Simulation summary

tetragonal Zr2Cu by r2SCAN meta-GGA => states at the Fermi level 0.53 per eV per atom